DFT results

Within PBEsol + transition-state theory with r2SCAN vibrations, Al3Hf (I4/mmm) (0.2 at.% excess Hf, D022 structure) (remark: the same calculation in r2SCAN missed its lab check on diffusion in compounds; a lower path may exist) is found to have a Arrhenius activation energy at 300 °C of the net-transport (not tracer) diffusivity of whole formula units (along c) of 3.31 eV, a log10 of the net-transport (not tracer) diffusivity of whole formula units in cm²/s at 100 °C (along c) of -47.0, a log10 of the net-transport (not tracer) diffusivity of whole formula units in cm²/s at 300 °C (along c) of -31.4 and a log10 of the net-transport (not tracer) diffusivity of whole formula units in cm²/s at 400 °C (along c) of -27.1.